Computed values

With r2SCAN+D3(BJ), we obtain for Br substituting for S in Ga4TeSe2S (P3m1) (1 in 4) (remark: doubtful: it includes the strain energy of another functional's geometry) a substitutional energy of 1.15 eV.
With PBEsol, we obtain for a silicon atom occupying a gallium lattice site in gallium aluminum antimonide (Ga₂AlSb₃) (No. 119) ((001)-oriented, in-plane biaxial strain of -1%, 1 of 10 sites doped) (remark: doubtful) a substitutional energy of 1.07 eV.
Calculations on a cadmium atom occupying a gallium lattice site in indium gallium arsenide (InGa₃As₄) (No. 215) (1 out of 12) with r²SCAN (remark: doubtful) yield a substitutional energy of 0.98 eV.
With PET-OMat-S (machine-learned potential), we obtain for an indium atom occupying a calcium lattice site in palladium calcium selenide (Pd₅CaSe) (No. 123) (1 out of 4) a substitutional energy of 0.40 eV.
With PET-MAD-S 1.6+D3(BJ) (machine-learned potential), we obtain for Cl substituting for Se in HfZrS2Se2 (P-3m1) (1 in 8) a substitutional energy of -0.88 eV.
With PBEsol, we obtain for Sb substituting for S (site 1 of 2) in Pt3S2Se4 (P3m1) (1 in 8) (remark: doubtful: it includes the strain energy of another functional's geometry) a substitutional energy of 0.00 eV.
With PBE, we obtain for a lead atom occupying a germanium lattice site in Si₄Ge₃C (No. 215) (1 out of 12) a substitutional energy of 1.67 eV.
With PBE+D3(BJ), we obtain for P substituting for O in delafossite AgInO2 (R-3m) (1 in 14) (remark: doubtful: it includes the strain energy of another functional's geometry) a substitutional energy of 4.35 eV.
With rev-vdW-DF2, we obtain for Cl substituting for Se (site 2 of 4) in Nb2WMoSe8 (Pmm2) (1 in 16) a substitutional energy of -1.18 eV.
Calculations on a zinc atom occupying a lithium lattice site (site 2 of 2) in monoclinic Li₂ZrO₃ (1 out of 12) with PBEsol (remark: doubtful: it includes the strain energy of another functional's geometry) yield a substitutional energy of 3.74 eV.
Calculations on a molybdenum atom occupying a titanium lattice site in TiHfCN (No. 119) (1 out of 8) with PBEsol yield a substitutional energy of 2.22 eV.
With PET-OMat-S (machine-learned potential), we obtain for an yttrium atom occupying a scandium lattice site (site 1 of 2) in scandium indium gallium nitride (Sc₂In₃GaN₆) (No. 99) (1 out of 8) a substitutional energy of 0.33 eV.
Calculations on a tungsten atom occupying a niobium lattice site (site 4 of 4) in Nb₆AsP₅ (No. 5) (1 out of 30) with PET-OMAD-S (machine-learned potential) yield a substitutional energy of 1.11 eV.
With PBEsol, we obtain for Al substituting for Si in willemite-II Si3N4 (I-43d) (1 in 12) a substitutional energy of 1.14 eV.
Calculations on an aluminum atom occupying a carbon lattice site in lithium carbide (LiC) (No. 71) ((100)-oriented, in-plane biaxial strain of -1.5%, 1 of 16 sites doped) with revTPSS (remark: doubtful: it includes the strain energy of another functional's geometry) yield a substitutional energy of 3.79 eV.
Calculations on a nickel atom occupying a silicon lattice site in titanium silicide (TiSi) (No. 65) (1 out of 16) with r²SCAN yield a substitutional energy of -0.37 eV.
With PBE, we obtain for a niobium atom occupying a zirconium lattice site in Hf₂ZrBC₂ (No. 156) (1 out of 4) a substitutional energy of -0.06 eV.
Calculations on a gallium atom occupying a tin lattice site (next to 4 S and 2 Se) in Sn₂S₃Se (No. 46) (1 out of 8) with r2SCAN+rVV10 (remark: doubtful: it includes the strain energy of another functional's geometry) yield a substitutional energy of 0.75 eV.
With r2SCAN+rVV10, we obtain for a germanium atom occupying an aluminum lattice site (site 1 of 3) in gallium aluminum phosphide (GaAl₂P₃) (No. 21) (1 out of 8) (remark: doubtful: it includes the strain energy of another functional's geometry) a substitutional energy of 2.24 eV.
Calculations on a tantalum atom occupying a niobium lattice site in Zr₂NbC₂N (No. 164) (1 out of 4) with LDA (remark: doubtful: it includes the strain energy of another functional's geometry) yield a substitutional energy of -0.19 eV.
With r2SCAN+rVV10, we obtain for an indium atom occupying a tin lattice site in 1T-SnS₂ (1 out of 9) (remark: doubtful: it includes the strain energy of another functional's geometry) a substitutional energy of 0.82 eV.
With PET-OMat-S (machine-learned potential), we obtain for Sb substituting for Ge in SiGe (Imm2) (under +1.2% of biaxial strain in the (110) plane, 1 in 16) a substitutional energy of 0.75 eV.
Calculations on an iodine atom occupying a selenium lattice site (next to 3 Sn) in a sheet of titanium tin selenide (TiSn₂Se₆) (1 out of 18) with PBE (remark: doubtful: it includes the strain energy of another functional's geometry) yield a substitutional energy of -0.54 eV.
With PBE, we obtain for an indium atom occupying a titanium lattice site in pyrophanite (MnTiO₃) (1 out of 8) a substitutional energy of 5.11 eV.